Simulation summary

compound; space group; theory; V/N [A^3/atom]
TiP (titanium phosphide); P-6m2; DFT (PBEsol); 15.3